Simulation summary

Ga2LaPd2 in P4/nmm / optB88-vdW / DOS near E_F (about ±0.4 eV) 0.677 states/eV per atom
PtNiGe2 in Pmn21 / PET-OMat-S (machine-learned potential) / atomic volume 15.5 Å^3/atom
TaWSiGe in Pmm2, 2 + 2 superlattice / GGA-PBE / atomic volume 16.1 Å^3/atom
ordered Ga0.5Al0.5Sb0.5As0.5 in Cm, 2/2 superlattice / PET-MAD-S 1.6 (machine-learned potential) / G_H 34.22 GPa / E_VRH 85.72 GPa / max. Γ phonon freq. (computed cell) 348.2 1/cm / Voigt-Reuss-Hill Poisson ratio ν_VRH 0.253 / Vickers hardness H_V from an empirical formula 5.167 GPa / polycrystalline longitudinal sound velocity 4.689 km s⁻¹
Al2SbAs in P-4m2, 4 + 4 superlattice / GGA-PBE / atomic volume 26.8 Å^3/atom
HfBiZn in Pmmn, 2 + 2 superlattice / r²SCAN / formation energy per atom 0.02 eV per atom
S2Sn, 2D sheet / r2SCAN+D3(BJ) / ionisation energy 7.09 eV
BiGe2SbSe5, 2D sheet / RPBE (remark: doubtful) / ionisation energy 5.00 eV
GaSSbSe2, 2D sheet, double layer, interlayer rotation 180°, Se at the S top site / PBE+D3 (remark: doubtful: it includes the strain energy of another functional's geometry) / bilayer binding energy 0.210 J m⁻²
CdCs2I6Sn in P4/m / LDA / electron effective mass 0.37 m₀
GeLi2MgO4 in C2/m / GGA-PBE (remark: doubtful: it includes the strain energy of another functional's geometry) / formation energy per atom -2.09 eV per atom
Br2Pb, 2D sheet, 2L, parallel, top-layer Br over bottom-layer Pb / HSE06@PBE / calculated E_gap 3.51 eV
NbSSe, 2D sheet, double layer, interlayer rotation 180°, Se at the S top site / PBE+D3(BJ) (remark: doubtful) / workfunction 5.86 eV
AlLa2O6Sc in P4/mmm, 2/2 superlattice / HSEsol / calculated E_gap 4.25 eV
ordered In0.5Ga0.5S0.5Se0.5, 2D sheet, 2L, parallel, top-layer Se over bottom-layer In / r²SCAN / calculated lowest direct band-gap energy E_dir 1.703 eV
MnCoPt2Pd2Ni2 in Pmmm, 2 + 2 superlattice / GGA-PBEsol / DOS near E_F (about ±0.4 eV) 1.150 states/eV per atom / near-E_F spin polarization -33.29 % / largest on-site spin moment 3.521 μ_B